With r2SCAN, we obtain for the (001) surface of SeS (space group P4/mmm) (11.0 Å film) a work function of 5.36 eV. Calculations on the (110) surface of Cu4OSe (space group P-43m) (13.2 Å film) with r2SCAN+rVV10 yield an ionization energy of 5.28 eV. Calculations on ordered PbS<sub>0.5</sub>Se<sub>0.5</sub> (110) (space group P2/m) (film 3.7 angstroms in thickness) with LDA yield an ionization energy of 4.21 eV. With PBEsol, we obtain for Zn substituting for Au in AuIn2Sn2 (space group Aea2) (16.7% Zn) a density of states within about 0.4 eV of the Fermi level of 0.418 states/eV per atom. Calculations on zirconium replacing aluminum in ordered In<sub>1.5</sub>Al<sub>0.5</sub>O<sub>3</sub> (space group R3) (1 in every 4 substituted) with PBE yield a lattice constant a of 5.455 Å, a lattice constant c of 14.45 Å, a mean distance from the doped site to its 6 nearest neighbours of 2.113 Å and a change in volume per atom of 3.741 %. With revPBE, we obtain for the (10-10) surface of w-BN (space group P63mc) (6.6 Å film) (remark: doubtful: it includes the strain energy of another functional's geometry) a surface energy of -0.92 J/m2. Calculations on cesium replacing strontium in SrAu<sub>5</sub> (space group P6/mmm) (16.7% Cs doping) with r2SCAN yield a lattice constant a of 5.755 Å, a lattice constant c of 4.530 Å, a mean distance from the doped site to its 18 nearest neighbours of 3.612 Å and a change in volume per atom of 1.485 %. Calculations on anti-CdI2-type dititanium oxide (10-10) (space group P-3m1) (film 10.3 angstroms in thickness) with LDA yield a surface energy of 3.09 J/m2.